First-principles data

At the HSE06 hybrid DFT level, a neutral Ti vacancy (site 1 of 3) in Ti5TaAl2C4 [P-3m1] (48-atom cell) shows an electronic DOS in a window of about ±0.4 eV centered on the Fermi energy of 0.277 states/eV per atom. According to r2SCAN meta-GGA, a neutral vacancy on the tin sublattice (VSn) (site 1 of 3) in Sn4Ir3RhCa2 [P-4m2, no. 115] (30-atom supercell) has an electronic DOS in a window of about ±0.4 eV centered on the Fermi energy of 0.459 states/eV per atom. According to DFT (PBEsol), B2 RuV has an electronic DOS in a window of about ±0.4 eV centered on the Fermi energy of 1.604 states/eV per atom. At the r2SCAN meta-GGA level, germanium incorporated on the aluminum sublattice (GeAl) (next to 6 Ni and 2 Ru) in Al3Ni2Ru [P-3m1, no. 164] (on 1 of 18 sublattice sites) shows an electronic DOS in a window of about ±0.4 eV centered on the Fermi energy of 0.495 states/eV per atom. At the r2SCAN+D3(BJ) level, TaZr2HfS8 [C2/m, no. 12] shows an electronic DOS in a window of about ±0.4 eV centered on the Fermi energy of 0.286 states/eV per atom. According to vdW-DF3-opt1, tellurium incorporated on the antimony sublattice (TeSb) (site 2 of 2) in trizinc diantimonide [P-1, no. 2] (on 1 of 12 sublattice sites) has an electronic DOS in a window of about ±0.4 eV centered on the Fermi energy of 0.178 states/eV per atom. At the DFT (PBEsol) level, Si substituting for Ga (11-fold site) in TiIrGa5 [P4/mmm] (5% Si) shows an electronic DOS in a window of about ±0.4 eV centered on the Fermi energy of 0.464 states/eV per atom. According to HSE06 hybrid DFT, a neutral vacancy on the lanthanum sublattice (VLa) in In2LaMg6 [P4/mmm, no. 123] (36-atom supercell) has an electronic DOS in a window of about ±0.4 eV centered on the Fermi energy of 0.339 states/eV per atom. According to LAK, indium nitride [I4/mmm, no. 139] ((001) biaxial strain, ε∥ = -2.4%) (remark: doubtful: the average over energy may be far from the value at the Fermi level itself, and can even change the other way) has an electronic DOS in a window of about ±0.4 eV centered on the Fermi energy of 0.006 states/eV per atom. According to DFT (PBEsol), La substituting for Ba in Ba2Nb5O9 [P4/mmm] (1 in 4) has an electronic DOS in a window of about ±0.4 eV centered on the Fermi energy of 0.265 states/eV per atom. At the r2SCAN+D3(BJ) level, enargite-type Cu3SbS4 shows an electronic DOS in a window of about ±0.4 eV centered on the Fermi energy of 0.207 states/eV per atom. At the DFT (PBEsol) level, bismuth incorporated on the tin sublattice (BiSn) in Sn2Ag4Se5 [C2/m, no. 12] (on 1 of 6 sublattice sites) shows an electronic DOS in a window of about ±0.4 eV centered on the Fermi energy of 0.417 states/eV per atom.